Calculated properties

r2SCAN+rVV10 run on In₂O₃ in non-crystalline form, reaction In-O + HCl → In-Cl + H-O of one molecule with one In-O bond, at one 2.02 Å In–O bond chosen for a low-energy product, with the attacked In bonded to 5 O and the leaving O bonded to 3 In at 91° and 119° to the bond, in the product (remark: a learned potential made the glass; other bonds change too; the molecule falls apart with no barrier; the attacked bond doesn't fully break) finished: In–O distance (attacked atom to leaving atom) = 2.23 angstrom, interatomic distance from the attacked In center to the Cl of the reacting molecule = 2.78 angstrom, distance between the attacking molecule's chlorine and the transferring hydrogen = 3.52 angstrom, distance between the leaving O and the transferred H = 1.00 angstrom